LaZr₂Ir₂ (space group I4/mmm) / r2SCAN / volume 22.8 Å3/atom
H2HgF4 (space group C2/m), at 1.5 GPa / r2SCAN+D3(BJ) / volume 10.8 Å3/atom
BaAgZn2Ga (space group Imm2), at 3 GPa / vdW-DF2 / volume 24.4 Å3/atom
SrAl2PtPb (space group Fmm2) / r2SCAN / volume 22.9 Å3/atom
Ba₂SrCaS₄ (space group P2/m) / PBEsol / volume 28.0 Å3/atom
TaCoGe (space group P4/nmm), uniaxial [001] strain of -0.75% / SevenNet-l3i5 (machine-learned potential) / volume 14.4 Å3/atom
Y2In2BN5 (space group R-3m) / r2SCAN / volume 12.0 Å3/atom
AgSbS (space group C2/m), under an applied pressure of 1.5 GPa / HSEsol / volume 22.7 Å3/atom